Simulation summary

Crystal & Symmetry & System & Functional & Result \\
\hline
MgZnO$_{2}$ & P4/mmm & 1/1 superlattice & rigid-ion Morse (force field) & Voigt–Reuss–Hill shear modulus 106.4 GPa; Young's modulus E in the Hill approximation 266.1 GPa; VRH Poisson's ratio 0.251; polycrystalline longitudinal sound velocity 7.669 km/s; transverse elastic wave velocity in the polycrystal 4.423 km/s; Debye temperature (elastic) 695.5 K \\
Hg$_{3}$ZnSe$_{2}$Te$_{2}$ & P3m1 & - & MACE-MPA-0+D3(BJ) (machine-learned potential) & C$_{44}$ 10.63 GPa; maximum zone-centre phonon frequency ω$_{max}$ of the modelled cell 195.3 cm-1; VRH Poisson's ratio 0.370; polycrystalline longitudinal sound velocity 2.872 km/s; transverse elastic wave velocity in the polycrystal 1.303 km/s; Debye temperature (elastic) 139.6 K \\